MoSe₃TeW [P3m1, No. 156], tantalum-for-tungsten substitution (Ta_W), 1 in every 4 substituted by r2SCAN+D3(BJ) -> a-axis length 3.383 angstrom, cell length c 13.19 angstrom, ⟨d⟩ from the doped site to its 6 NNs 2.648 angstrom, atomic volume change ΔΩ/Ω_0 0.682 %